First-principles data

Calculations on a substitutional Ti impurity at the Hf site (6-fold site) in Ti2Ni-type Hf2Rh (1 out of 16) with DFT-r2SCAN yield a N(E) within ~0.4 eV of E_F of 0.845 states/eV per atom.

With optB88-vdW, we obtain for La2ScPt3Si4 (space group P-4m2) a N(E) within ~0.4 eV of E_F of 0.426 states/eV per atom.

Calculations on a neutral Au-on-Ir antisite (site 1 of 3) in orthorhombic intermetallic Ir5AuZn6 (space group Immm) (24-atom simulation cell) with EV93 yield a N(E) within ~0.4 eV of E_F of 0.383 states/eV per atom.

Calculations on neutral interstitial Se in rhombohedral Cr3GaTiSe8 (chromium gallium titanium selenide) (space group R3m) (26-atom simulation cell) with DFT-PBEsol (remark: doubtful: the moment doesn't fit the electron count, so bands are partly filled on this k-mesh) yield a N(E) within ~0.4 eV of E_F of 0.219 states/eV per atom, a near-E_F spin polarization of 41.44 %, a total magnetic moment per cell of 17.56 μB and a largest atomic spin magnetic moment of 2.773 μB.

Calculations on La6GeTe5 (space group C2/m) with HSE03 yield a N(E) within ~0.4 eV of E_F of 0.458 states/eV per atom.

With TM, we obtain for a neutral Al-on-Cu antisite (next to 6 Al, 4 Cu and 2 Ni) in monoclinic intermetallic NiCu5Al4 (space group Cm) (30-atom simulation cell) a N(E) within ~0.4 eV of E_F of 0.293 states/eV per atom.

With DFT-PBEsol, we obtain for PdCuAl2 (space group Fm-3m) a N(E) within ~0.4 eV of E_F of 0.202 states/eV per atom.

Calculations on monoclinic Sr3Pt4Ge2 (strontium platinum germanide) (space group C2/m) with HSE03 yield a N(E) within ~0.4 eV of E_F of 0.367 states/eV per atom.

Calculations on a neutral vacancy on the Si sublattice (8-fold site) in tetragonal Ca2AuZn4Si3 (calcium gold zinc silicide) (space group P-4m2) (30-atom simulation cell) with DFT-PBEsol yield a N(E) within ~0.4 eV of E_F of 0.317 states/eV per atom.

With DFT-PBEsol, we obtain for a neutral Ta-on-W antisite (next to 3 Mo and 5 W) in TaW4Mo (space group P-3m1) (36-atom cell) a N(E) within ~0.4 eV of E_F of 0.439 states/eV per atom.

Calculations on orthorhombic VW4Ge2Si8 (space group Fmm2) with WC yield a N(E) within ~0.4 eV of E_F of 0.242 states/eV per atom.

Calculations on a substitutional Co impurity at the Fe site in monoclinic Zr3FeSi3 (zirconium iron silicide) (space group C2/m) (1 out of 6) with DFT-PBEsol yield a N(E) within ~0.4 eV of E_F of 0.540 states/eV per atom.

With DFT-PBEsol, we obtain for a neutral Cu-on-Al antisite in hexagonal intermetallic CaCu2Al (space group P63/mmc) (32-atom simulation cell) a N(E) within ~0.4 eV of E_F of 0.457 states/eV per atom.

Calculations on a neutral H interstitial in Ca2NbPt3Ge4 (space group P-4m2) (30-atom cell) with DFT-HSE06 yield a N(E) within ~0.4 eV of E_F of 0.345 states/eV per atom.

With r2SCAN+SOC, we obtain for a neutral vacancy on the Zn sublattice in tetragonal intermetallic Ag5ZnIn (space group P4/mmm) (28-atom simulation cell) a N(E) within ~0.4 eV of E_F of 0.324 states/eV per atom.

Calculations on a substitutional In impurity at the Ga site (8-fold site) in rhombohedral intermetallic MgCo4Ga3 (space group R-3m) (1 out of 12) with HSE12 yield a N(E) within ~0.4 eV of E_F of 0.177 states/eV per atom.